[HSE06 hybrid DFT] stannite Ag2CdGeSe4 [I-42m] (remark: doubtful: it includes the strain energy of another functional's geometry): formation enthalpy = -0.4 eV atom⁻¹
[r2SCAN meta-GGA] PrRuSi [P4/nmm]: formation enthalpy = -0.8 eV atom⁻¹
[r²SCAN+rVV10] tetragonal Cu2GaPSe4 [I-42m]: formation enthalpy = -0.2 eV atom⁻¹
[rSCAN] tetragonal BaNbNiAs2 [I-4m2] (remark: doubtful: it includes the strain energy of another functional's geometry): formation enthalpy = -0.8 eV atom⁻¹
[rVV10] monoclinic ordered HgBr1.5I0.5 [Cm]: formation enthalpy = -0.6 eV atom⁻¹
[DFT-LDA] tetragonal Cs2AsF5 [I4mm]: formation enthalpy = -2.7 eV atom⁻¹
[DFT (PBEsol)] cubic Fr2TlInI6 [Fm-3m]: formation enthalpy = -1.1 eV atom⁻¹
[r2SCAN meta-GGA] La3NOS2 [C2/m]: formation enthalpy = -2.7 eV atom⁻¹
[HSE06 hybrid DFT] tetragonal In3NSb2 [I-4m2]: formation enthalpy = 0.2 eV atom⁻¹
[DFT (PBEsol)] orthorhombic YScPdCu [Amm2]: formation enthalpy = -0.5 eV atom⁻¹
[DFT (PBEsol)] hexagonal Ta2HfB6 [P6/mmm]: formation enthalpy = -0.8 eV atom⁻¹
[r2SCAN meta-GGA] tetragonal NbRuPt2 [P4/mmm]: formation enthalpy = -0.6 eV atom⁻¹